crystal  symmetry  functional  energy of mixing from KBi2 and RbBi2 in the Fd-3m structure [meV/atom]
RbK3Bi8  P-4m2  GGA-PBE  0.349